Computed values

We ran rev-vdW-DF2 on PtTl₂Br₄ in P4/mmm, no. 123 and found that its density is 6.46 g/cm³ and its energy above competing phases is 53 meV/atom.
When Lu₃As₂Te in Immm, no. 71 is calculated with r2SCAN+rVV10, the density is 9.25 g/cm³, the energy above competing phases is 31 meV/atom, the cohesive energy is 5.35 eV/atom and the states at Fermi level is 0.26 per eV per atom.
We ran DFT-r2SCAN on GaMoGe in I4mm, no. 107 and found that its density is 8.72 g/cm³, its energy above competing phases is 121 meV/atom, its cohesive energy is 4.16 eV/atom and its states at Fermi level is 0.56 per eV per atom.
We ran r2SCAN+rVV10 on Be₂Ni₃Y in P6/mmm, no. 191 and found that its density is 6.40 g/cm³, its energy above competing phases is 129 meV/atom, its cohesive energy is 4.79 eV/atom and its states at Fermi level is 0.54 per eV per atom.
When AuRbCl₂ in I-42m, no. 121 is calculated with r2SCAN+rVV10, the density is 5.08 g/cm³ and the cohesive energy is 3.14 eV/atom.
When TcHfN in P4/nmm, no. 129 is calculated with DFT-r2SCAN, the density is 12.73 g/cm³, the energy above competing phases is -43 meV/atom, the cohesive energy is 7.12 eV/atom and the states at Fermi level is 0.39 per eV per atom.
We ran r2SCAN+rVV10 on SnRe₃As₆ in R-3m, no. 166 and found that its density is 10.78 g/cm³, its energy above competing phases is 21 meV/atom and its cohesive energy is 4.67 eV/atom.
When AlB₂ (aluminum diboride) in I4₁/amd, no. 141 is calculated with DFT-r2SCAN, the density is 3.24 g/cm³, the cohesive energy is 5.22 eV/atom and the states at Fermi level is 0.137 per eV per atom. In experiments on AlB2 (P6/mmm), the density is 3.19 g/cm³ (298 K).
When LuCuZnIn in F-43m is calculated with DFT-r2SCAN, the density is 9.73 g/cm³, the energy above competing phases is 82 meV/atom, the cohesive energy is 3.35 eV/atom and the states at Fermi level is 0.25 per eV per atom.
We ran DFT-r2SCAN on ZrK₂TeO₆ in Fm-3m, no. 225 and found that its density is 5.02 g/cm³, its energy above competing phases is -60 meV/atom and its cohesive energy is 4.94 eV/atom.
When Sc₂Cr₃O₁₂ (scandium chromate) in Pbcn, no. 60 is calculated with DFT-r2SCAN, the density is 3.16 g/cm³, the energy above competing phases is 23 meV/atom and the cohesive energy is 5.49 eV/atom.
We ran r2SCAN+rVV10 on Li2SiP2 in Cc and found that its density is 2.03 g/cm³, its energy above competing phases is 20 meV/atom and its cohesive energy is 3.63 eV/atom.
We ran DFT-r2SCAN on Cu₂LaNaSb₂ in P-6m2, no. 187 and found that its density is 5.90 g/cm³, its cohesive energy is 3.60 eV/atom and its states at Fermi level is 0.191 per eV per atom.
We ran DFT-r2SCAN on LuCsO₂ in R3m, no. 160 and found that its density is 7.96 g/cm³, its energy above competing phases is 33 meV/atom and its cohesive energy is 5.51 eV/atom. In the lab, LuCsO2 (phase not stated) shows a density of 7.8 g/cm³.
When SnNiMg in F-43m, no. 216 is calculated with DFT-r2SCAN, the density is 6.01 g/cm³, the energy above competing phases is 26 meV/atom, the cohesive energy is 3.46 eV/atom and the states at Fermi level is 0.50 per eV per atom.
When L12 yttrium trialuminide is calculated with BEEF-vdW, the density is 3.67 g/cm³ and the states at Fermi level is 0.33 per eV per atom. Experimentally, YAl3 (phase not stated) has a density of 3.613 g/cm³ (X-ray density).